Simulation summary

Q: What does r²SCAN give for V_N defect in the interface region of Si4O5N2 on Si(001) (within a-Si4O5N2, 3.0 Å beyond interface 2, first shell of 3 Si) (remark: one site in one model; the defect moves or rebonds away from this site; its rebonding leaves an atom further out short of a bond; the same calculation in HSE06 missed its lab check)?
A: The transition level above valence band of Si (+1/0) is 0.20 eV and the transition level above valence band of Si (0/-1) is 0.37 eV.

Q: What does HSE06 give for an O vacancy near the interface of HfO2/SiO2 on the (001) surface of Si (2.3 Å into the a-SiO2 layer from interface 3, its second interface with HfO2, bonded to 2 Si) (remark: one site in one model; includes a wider rearrangement of the stack; not converged with the cell's size; this method missed its lab check)?
A: The transition level above valence band of Si (+2/0) is 0.00 eV, the transition level below conduction band of Si (+2/0) is 1.13 eV, the transition level above valence band of amorphous HfO2 (+2/0) is 3.21 eV, the transition level below conduction band of amorphous HfO2 (+2/0) is 2.34 eV, the transition level above valence band of amorphous SiO2 (+2/0) is 3.82 eV and the transition level below conduction band of amorphous SiO2 (+2/0) is 3.65 eV.

Q: What does HSE06 give for an O vacancy near the interface of ZrO2/SiO2 on the (001) surface of Si (interface 3 (2nd SiO2/ZrO2) + 4.7 Å into a-ZrO2, site with 3 bonded Zr) (remark: one site in one model; one charge is only metastable; the glass itself may hold the carrier; not converged with the cell's size; this method missed its lab check)?
A: The transition level above valence band of Si (0/-1) is 1.28 eV, the transition level below conduction band of Si (0/-1) is -0.16 eV, the transition level above valence band of amorphous ZrO2 (0/-1) is 4.50 eV, the transition level below conduction band of amorphous ZrO2 (0/-1) is 0.56 eV, the transition level above valence band of amorphous SiO2 (0/-1) is 5.13 eV and the transition level below conduction band of amorphous SiO2 (0/-1) is 2.34 eV.

Q: What does HISS give for an O vacancy with added 2 H near the interface of SiO2 on Si(001) (model 3) (5.6 Å into the amorphous SiO2 from interface 1) (remark: one site in one model; one charge is only metastable; the passivant doesn't stay bonded at the defect; includes a wider rearrangement of the stack; its depth differs with its charge; the same calculation in HSE06 missed its lab check)?
A: The transition level above valence band of Si (+2/0) is -1.40 eV.

Task: estimate the r²SCAN result for N on Si's site with added H near the interface of Si3N4 on Si(001) (9.0 Å into the Si from interface 2) (remark: one site in one model; one charge is only metastable; the passivant doesn't stay bonded at the defect; the same calculation in HSE06 missed its lab check).
Answer: transition level above valence band of Si (+1/0) -0.55 eV

Q: What does HISS give for interstitial H in the HfO2/Si(001) interface region (0.7 Å into the amorphous HfO2 from interface 1, the upper (001) face of Si against HfO2, bonded to 1 O at charge +1, bonded to 1 Hf + 1 Si at charge -1) (remark: one site in one model; one charge is only metastable; its depth differs with its charge; the same calculation in HSE06 missed its lab check)?
A: The transition level above valence band of Si (+1/-1) is 1.59 eV.

Q: What does HISS give for interstitial O near the interface of Si2N2O on Si(001) (1.8 Å into the Si from interface 2, bonded to 2 Si at charge 0, bonded to 2 Si at charge -2) (remark: one site in one model; one charge is only metastable; the same calculation in HSE06 missed its lab check)?
A: The transition level above valence band of Si (0/-1) is 4.37 eV and the transition level above valence band of Si (0/-2) is 2.64 eV.